Simulation summary

## Pb8MnFe2F24 (P21/c)
r2SCAN+U results
mean atoms-in-molecules (AIM) charge on Pb: 1.63 e
mean atoms-in-molecules (AIM) charge on Mn: 1.68 e
mean atoms-in-molecules (AIM) charge on Fe: 2.13 e
mean atoms-in-molecules (AIM) charge on F: -0.79 e